Computed values

[PET-MAD-S 1.6 (machine-learned potential)] tetragonal PtS, (100) plane strained biaxially by -4.5%: lowest optical-branch frequency at the BZ center (negative for an imaginary mode) = 101.8 1/cm